First-principles data

LDA predicts that monoclinic OsCoSb₄ (space group P2/m) (+1% (001) biaxial strain) has a first-shell Sb bond distance (max.) of 2.918 angstrom and a perpendicular strain ε_⊥ along the (001) normal of -0.429 %.
PBE+D3(BJ) predicts that monoclinic Bi₃SbTe₆ (space group Pm) (+1.5% (001) biaxial strain) has a first-shell Sb bond distance (max.) of 3.225 angstrom and a perpendicular strain ε_⊥ along the (001) normal of -1.679 %.
PBE predicts that monoclinic B₆AlSb₇ (space group Cm) (uniaxial [100] strain of -2.4%) has a first-shell Sb bond distance (max.) of 2.594 angstrom and a mean transverse normal strain of 0.602 %.
PBE+D3(BJ) gives monoclinic BiSb₃Te₆ (space group Cm) (+1% (100) biaxial strain) a first-shell Sb bond distance (max.) of 3.297 angstrom and a perpendicular strain ε_⊥ along the (100) normal of -1.072 %.
PBE+D3(BJ) gives monoclinic BiSbTe₃ (space group Cm) (under 3 GPa) a first-shell Sb bond distance (max.) of 3.208 angstrom and a relative change in volume ΔV/V_0 of -7.210 %.
r2SCAN gives marcasite-type nickel diantimonide (-0.8% (010) biaxial strain) a first-shell Sb bond distance (max.) of 2.878 angstrom and a perpendicular strain ε_⊥ along the (010) normal of 0.399 %.
PBEsol gives In3PAsSb (space group Cm) (-1.2% biaxial strain in the (100) plane) a first-shell Sb bond distance (max.) of 2.798 angstrom and a perpendicular strain ε_⊥ along the (100) normal of 0.897 %.
PBE predicts that monoclinic NbSbO₅ (space group Cc) (-1.6% (001) biaxial strain) has a first-shell Sb bond distance (max.) of 2.063 angstrom and a perpendicular strain ε_⊥ along the (001) normal of 1.200 %.